Computed values

Q: What does HISS give for an O vacancy with extra H near the As-terminated GaAs(001)/Al2O3 interface (1.8 Å into amorphous Al2O3 from interface 1, the upper As-terminated GaAs(001) face against Al2O3) (remark: one site in one model; shallow levels aren't counted)?
A: The stable charge state q at E_F = E_V (GaAs) is 1 e and the equilibrium charge state with E_F at the conduction band edge of GaAs is -1 e.

Task: estimate the r2SCAN result for interstitial H near the interface of HfO2 on GaAs(110) (6.2 Å into the GaAs from interface 2, the lower (110) face of GaAs against HfO2, bonded to 1 As + 1 Ga at charge +1, bonded to 1 Ga at charge -1) (remark: one site in one model; shallow levels aren't counted; its depth differs with its charge).
Answer: stable charge state q at E_F = E_V (GaAs) 1 e and equilibrium charge state with E_F at the conduction band edge of GaAs -1 e